{"formula": "CrPd9Cu2", "sg": "P4/mmm", "xc": "r2SCAN meta-GGA", "average net Bader charge per Cr atom [e]": 1.04, "average net Bader charge per Pd atom [e]": -0.18, "average net Bader charge per Cu atom [e]": 0.31}
{"formula": "HfP2Ti", "sg": "P63mc", "xc": "r2SCAN meta-GGA", "avg. Bader vol. (Hf) [Å^3]": 13.0, "avg. Bader vol. (Ti) [Å^3]": 9.8, "avg. Bader vol. (P) [Å^3]": 22.1}